Computed values

* AlLa2Pd6, (10-10)-oriented film, thickness t ≈ 10 Å (ordered-cell indices), Lu substitution at the outermost La sites: PBEsol mean density of states in a window of roughly ±0.2 eV centred on EF 0.380 states/eV per atom
* HfTi2Ga2 (P4/mbm), (100) surface, 7.2 Å film: r2SCAN mean density of states in a window of roughly ±0.2 eV centred on EF 1.120 states/eV per atom
* VNi, (110) film, about 9 Å thick ({100} on the underlying cubic axes), with Pt for the outermost Ni: TASK mean density of states in a window of roughly ±0.2 eV centred on EF 1.029 states/eV per atom
* Pd4Te (Fdd2), (010) slab, film thickness 6.6 Å: r2SCAN mean density of states in a window of roughly ±0.2 eV centred on EF 0.722 states/eV per atom